Formula	Symmetry	Case	Theory	Remark	Result
a single Ir adatom at an A step (with a square microfacet), with Bi in every second site of its edge, of Ir(111)	-	-	DFT (PBEsol)	the same calculation in r2SCAN+rVV10 missed its lab check on barriers; the adatom is metastable, as it's lower once it enters or rearranges the surface; it may sink or react before it hops; the added element's arrangement is assumed	energy barrier for adatom hops across the upper terrace 0.361 eV; edge-diffusion activation barrier at the lower step edge (hop mechanism) 0.806 eV
reaction Cu(Cp)* → Cu* + (Cp)* on Al-terminated θ-CuAl2(001)	-	-	rev-vdW-DF2	the saddle has no imaginary mode on a rigid slab; the surface itself rearranges	length of the breaking Cu-C bond in the transition state 2.53 Å; q$_{Bader}$(ads) at the TS -1.51 e; ZPE correction to the forward barrier -0.04 eV
near-interfacial nitrogen vacancy in the SiO$_2$/GaN(1-100) system	-	0.6 Å deep in GaN from interface 2, site coordinated by 3 Ga and 1 Si	hybrid DFT (HSE06)	one site in one model; a metastable level; the defect moves or rebonds away from this site; this method missed its lab check; includes rebonding	vertical transition level relative to the valence band maximum of GaN, q = 0 → +1 1.68 eV; reorganization energy in the final charge state, q = 0 → +1 1.50 eV; configuration-coordinate difference ΔQ between the +1 and 0 charge states 7.1 amu^½ Å
a-SiO$_2$ with a surface OH coverage of 4.1 per nm²	-	reaction O-H* + MoF6 → O-MoF5* + HF at a full inhibitor layer of butylphosphonic acid (bound by BuPO3H2 + OH* → PC4H10O3* + H2O; 3.4 per nm²), less one molecule per cell,, A = 1.45 nm² per cell	optB88-vdW//r²SCAN+rVV10	not checked against measurements; one patch of a glass that a learned potential made; the separated products may be too high; the slab has a lower form	overall reaction energy, separated reactants to separated products -0.13 eV
rutile TiO$_2$ supercell (8 formula units) with 7 Ge substituting for Ti	-	one quasi-random cell, stress-free, space group Immm, the ideal rutile cell's axes a ≤ b	DFT (LDA)	not checked against measurements	unit cell parameter a 4.405 Å; length of lattice vector b 4.405 Å; c lattice parameter 2.877 Å; V per formula unit 27.92 Å^3; maximum deviation from 90° of the angles between lattice vectors 0.2 deg
the gas-phase dissociation WCp(CO)(NO)⁺ → W(CO)(NO) + Cp⁺	-	-	ωB97M-V//ωB97X-D3(BJ)	not checked against measurements; the double hybrid and the other functionals disagree	D(0 K) 6.52 eV
MoF$_4$* on the Si-terminated hexagonal MoSi$_2$(10-11) surface	-	-	rev-vdW-DF2	this method missed its lab check on binding energies; the surface itself rearranges	ΔG of adsorption at 200 °C and a pressure of 10 Pa, harmonic adsorbate model -1.12 eV; ΔG of adsorption at 300 °C and a pressure of 10 Pa, harmonic adsorbate model -0.81 eV; ΔG of adsorption at 400 °C and a pressure of 10 Pa, harmonic adsorbate model -0.50 eV
Ga(NMe2)3 adsorbed on hydroxylated wurtzite ZnO(0001), with 5.6 bridging OH per nm²	-	molecular adsorption, coverage 0.92 nm⁻²	r²SCAN+rVV10	the slab has an unscreened polarization field; a bond of the surface opens	q$_{ads}$ (Bader, net) 0.05 e; ΔE$_{vac}$ on adsorption 0.61 eV
a-In-Ga-O (In:Ga = 3:1) containing an O_i defect	-	site that forms a peroxide in charge state 0, with one O bonded to Ga at 2.04 Å and In at 2.14 Å and the other to In at 2.16, 2.32 and 2.40 Å	DFT (r2SCAN)	a learned potential made the glass; not checked against measurements, and a related check on crystals missed; a single hole may be bound too weakly; one site in one model	(0/-1) charge transition level below the CBM 0.02 eV; (-1/-2) charge transition level below the CBM 0.74 eV; (0/-1) charge transition level above the VBM 1.30 eV; (-1/-2) charge transition level above the VBM 0.58 eV
the second transition state in the aqueous oxidation of the Si-Si bond of Si(OH)3-SiH3 (a cluster model of silicon) by H2O2 with HF	-	3 further explicit waters, etchant at 1 mol/L, its parts already together, multistep oxidation; at this point: Si-O forms, Si-Si breaks, O-O breaks and 2 H transfers	ωB97M-V/SMD//B3LYP-D4	-	Wiberg bond order between the central Si and the leaving Si 0.63; intrinsic atomic orbital (IAO) charge on the Si center 1.63 e; IAO charge on the leaving Si 0.31 e
lone In atom on a substrate-free pristine 1H-MoTe$_2$ single layer	-	adatom at its adsorption site, supercell with 63 sheet atoms	HSE06+rVV10 on r²SCAN+rVV10 geometries	-	HOMO level, with the atom-side vacuum level as zero -4.00 eV; LUMO energy relative to the vacuum level on the atom's side -3.48 eV
amorphous In-Ga-Zn oxide (In:Ga:Zn = 3:1:1)	-	Zn atom (neighbours O at 1.98, 1.98 and 2.00 Å; H at 1.82 Å; nearest metal In at 3.11 Å; 1.82 Å from the defect) at an O vacancy holding two H (charge +1; as two H on metals; the missing O was bonded to 1 In and 3 Zn; nearest metals Zn at 2.0 Å, Zn at 2.1 Å, In at 2.2 Å, Zn at 2.8 Å and Zn at 3.3 Å)	DFT (r2SCAN)	a learned potential made the glass; the structure isn't a minimum in HSE06; the isotropic part lacks core polarization; this form is never the stable one in HSE06	isotropic part of the ⁶⁷Zn hyperfine interaction -18.7 MHz; ⁶⁷Zn hyperfine coupling A$_{xx}$ (smallest-magnitude principal value) -6.4 MHz; intermediate-magnitude principal value of the ⁶⁷Zn hyperfine tensor -21.8 MHz; principal ⁶⁷Zn hyperfine coupling constant of largest magnitude -27.7 MHz
electron-impact cracking of NbCl$_4$ gas to NbCl$_3$⁺ + Cl + 2e⁻	-	-	CCSD(T)//ωB97X-D3(BJ)	not checked against measurements	E$_{th}$ (thermochemical, 0 K) 12.08 eV
hexagonal GaN	-	Al interstitial, q = +3, defect density 1×10²⁰ cm⁻³, RTA at 300 K, without phonon-carrier scattering	PBEsol (partly with r²SCAN force constants) + T-matrix and Boltzmann transport	the same calculation in r2SCAN missed its lab check on dopants that give free carriers; the defect's scattering is probably a little low	ν at 50% cumulative κ$_L$ 1.5 THz; phonon mean free path (MFP) at which cumulative κ reaches 50% of the total 1100 nm
Mo (110), bare	-	MoO2Br2 adsorbed on a full inhibitor layer of aniline (bound by aniline → C6H6N* + ½ H2; 2.6 per nm²), A = 1.54 nm² per cell	r²SCAN+rVV10	not checked against measurements; the adsorbed precursor has a lower state, perhaps behind a barrier; the inhibitors move aside, over an unknown barrier	molecular adsorption energy (negative if bound) -1.41 eV
an N vacancy in a stack of amorphous Ta2O5 between TiN(001) electrodes	-	4.2 Å inside the electrode from interface 1, at a site bonded to 6 Ti, 8.6×10¹³ per cm²	hybrid DFT (HSE06)	one site in one model; not checked against measurements	E$_f$ at the electrode's E$_F$ (N$_2$ molecule reference) 2.57 eV
TiO$_2$ in the rutile structure with Ga on 2 of the Ti sites and 1 O site left vacant in 8 formula units	-	single-domain (001) film at 0 K, biaxial strain of 0%, lowest-energy atomic arrangement found, space group P1, ideal rutile basis with a ≤ b, constant-strain values	DFT (PBEsol)	the same calculation in r2SCAN+rVV10 missed its lab check; functionals disagree on whether it's polar; the cell is polar, so this may be a frozen ferroelectric's response; undoped rutile TiO2 comes out much too soft	lowest principal static k-value 56.2; intermediate principal static dielectric constant 93.5; largest principal component of the total (electronic + ionic) static dielectric tensor 135
O vacancy near an interface of the Hf$_{0.5}$Zr$_{0.5}$O$_2$/SiO$_2$/Si(001) stack	-	0.9 Å into the amorphous Hf0.5Zr0.5O2 from interface 3, the second interface of SiO2 with Hf0.5Zr0.5O2, at a site bonded to 1 Si + 2 Zr	DFT (r2SCAN)	one site in one model; shallow levels aren't counted	thermodynamically stable charge state across the entire band gap of Si 0.00 e
monocation [VO(C$_6$H$_7$O$_7$)(OH)(H$_2$O)]⁺ in water solution	-	distorted octahedral, singlet, ligand bound by 1 alcohol O and 2 carboxyl O, protonated at carboxyl O ×3; ligand, in any protonation state: citrate	ωB97M-V/SMD//B3LYP-D4 with no outer waters	-	net atomic charge of vanadium from intrinsic atomic orbitals 1.47 e; intrinsic atomic orbital charge on the citrate ligand -0.03 e; intrinsic atomic orbital (IAO) charge of the hydroxo ligand -0.28 e; IAO charge on the oxo ligand -0.38 e; intrinsic atomic orbital (IAO) charge of the aqua ligand 0.23 e; IAO partial charge of the most positively charged hydrogen atom 0.455 e
cubic CoSi	P2$_1$3, cubic	Co-site Ag	DFT (r2SCAN)	not checked against measurements	E$_f$ − E$_f$,min for Ag sites, Co-rich limit bounded by zero native defect formation energy 1.60 eV; E$_f$ − E$_f$,min for Ag sites, Si-rich limit bounded by zero native defect formation energy 0.00 eV; ΔE$_f$ relative to the most stable Ag site (midpoint chemical potentials) 0.00 eV
the gas-phase dissociation SiF3Br → SiF2Br + F	-	-	ωB97M-V//ωB97X-D3(BJ)	not checked against measurements	ΔE$_{diss}$(0 K) 6.83 eV
a-In–Ga–Zn–O with cation ratio In:Ga:Zn = 10:1:1	-	O atom (bonded to 3 In and 1 Zn; 2.75 Å from the defect) at an O vacancy (charge +2; the missing O was bonded to 2 In and 1 Ga; nearest metals In at 2.0 Å, In at 2.2 Å, Ga at 2.3 Å, In at 3.6 Å and Zn at 3.8 Å)	LAK on r²SCAN geometries	such values missed their lab check; a learned potential made the glass; includes a lasting rearrangement of the glass	¹⁷O C_Q 1.21 MHz
hydrogenated amorphous silicon carbonitride (a-SiCN:H, 21 at.% H, Si$_{46}$N$_{32}$C$_{26}$H$_{28}$ cell)	-	reaction Si-C + NH3 → Si-NH2 + H-C of one molecule with one Si-C bond, at one 1.96 Å Si–C bond selected for a low transition-state energy, attacked Si coordinated by 1 H and 3 C, leaving C by 4 Si at 87°, 99° and 117° to that bond	r²SCAN+rVV10	this method missed its lab check on reaction energies; the glass is a bond-switching model; this glass's gap and easiest reactions may be those of defects	free energy change of the reaction at 25 °C with every gaseous species at 1 bar -0.15 eV; free energy change of the reaction at 400 °C with every gaseous species at 1 bar 0.46 eV; free energy change of the reaction at 900 °C with every gaseous species at 1 bar 1.23 eV
the gas-phase dissociation BCl2(OtBu)⁻ → BCl2⁻ + OtBu	-	-	ωB97M-V//ωB97X-D3(BJ)	not checked against measurements; the ion is at best metastable; a dipole-bound anion wouldn't show in this basis	D(0 K) 4.07 eV
C6* (ring) → C6* (chain) on Ru(10-15)	-	chain-C6: a chain of bare carbon atoms, ring-C6: a ring of bare carbon atoms	harmonic transition-state theory on RPBE//rev-vdW-DF2	-	200 °C forward rate constant, log10(k/s⁻¹) 9.5; 300 °C forward rate constant, log10(k/s⁻¹) 10.2; 400 °C forward rate constant, log10(k/s⁻¹) 10.7; log10 of the reverse rate constant in s⁻¹ at 300 °C -3.2
cyclo[C(CH3)(SiH3)CHCHCHCH] adsorbed on Sc/Si-terminated ScSi(010) (axes c < a < b)	-	-	RPBE//rev-vdW-DF2	the same calculation in rev-vdW-DF2 missed its lab check; the program warned about an electronic state	adsorption energy (negative values indicate binding) -0.74 eV; reaction energy to form it from the gases CH$_4$, SiH$_4$ and H$_2$ 6.76 eV
amorphous InGaZnO$_4$ generated with a cooling rate of 270 K/ps	-	nearest metal to an H on metal at an O vacancy holding two H (charge 0)	LAK on r²SCAN geometries	such values missed their lab check; a learned potential made the glass; some sites include a lasting rearrangement of the glass	⁶⁷Zn nuclear quadrupole coupling constant C_Q (mean absolute value, 5 sites with Zn in that position) 19.9 MHz; ⁶⁷Zn NMR quadrupolar coupling magnitude abs(C_Q), lowest of 5 Zn sites 13.6 MHz; maximum magnitude of the ⁶⁷Zn quadrupolar coupling constant C_Q over 5 sites where that atom is Zn 23.5 MHz; ⁶⁷Zn C_Q magnitude std. dev. (1σ, 5 Zn sites) 3.9 MHz; ⁷¹Ga QCC magnitude (C_Q), avg. of 8 sites where the metal is Ga 21.5 MHz; lowest gallium-71 quadrupolar coupling magnitude C_Q across 8 sites where the atom is gallium 5.5 MHz
Pd–Sn pair (neutral atoms, isolated)	-	lowest state found, E(AB) − E(A) − E(B)	scalar-relativistic Hartree-Fock	not checked against measurements	pair interaction energy at an interatomic distance of 1.4 Å 46.60 eV; pair interaction energy at an interatomic distance of 1.5 Å 29.76 eV; pair interaction energy at an interatomic distance of 1.6 Å 18.76 eV; pair interaction energy at an interatomic distance of 1.8 Å 6.986 eV; pair interaction energy at an interatomic distance of 2 Å 2.116 eV; pair interaction energy at an interatomic distance of 2.2 Å 0.210 eV
aqueous cleavage of the Si-Si bond of SiH2(OH)-SiH2BH3⁻ (a cluster model of boron-doped silicon) by OH⁻	-	3 additional explicit water molecules, 1 M etchant, associative mechanism	r²SCAN-D4/SMD//B3LYP-D4	this method missed its lab check; continuum solvation is poor at so high a charge	relative free energy of the product complex (PC) at 25 °C, with the sum of the isolated reactants set to zero -105.5 kJ mol⁻¹
(2×1)-reconstructed Ge(100) surface with each dimer capped by one OH and one H and all OH on the same side of the row	-	band of the Ge-O stretch of OH bonded to Ge (4 modes per cell), in-plane cell area of 1.3 nm²	r²SCAN+rVV10	-	harmonic vibrational frequency (intensity-weighted average) 657 cm-1; ω$_{harm}$ (D in place of H) 644 cm-1
Al(CH$_3$CH(CH$_2$)CH$_3$)F$_2$* → Al(CH$_3$CH(CH$_2$)CH$_3$)F* + F* on the Al-terminated RuAl(100) surface	-	-	optB88-vdW//rev-vdW-DF2	the same calculation in rev-vdW-DF2 missed its lab check	activation energy (E$_a$) relative to the adsorbed reactant state 1.02 eV; TS energy vs. gas-phase reactant -1.67 eV
amorphous In-Ga-Zn oxide (In:Ga:Zn = 3:1:2)	-	O atom (bonded to 3 In, 1 Ga and 1 Zn; to 2 In, 1 Ga and 1 Zn without the defect; 2.77 Å from the defect) at an O vacancy holding one H (charge -1; as H on metal; the missing O was bonded to 3 In; nearest metals In at 1.5 Å, In at 2.2 Å, Ga at 2.5 Å, In at 2.7 Å and In at 3.5 Å)	HSE06 on r²SCAN geometries	such values missed their lab check; a learned potential made the glass; it may ionize in a larger cell; metals trap two of the electrons, and in HSE06 such forms are almost never as stable as charge +1; includes a lasting rearrangement of the glass	¹⁷O C_Q -3.21 MHz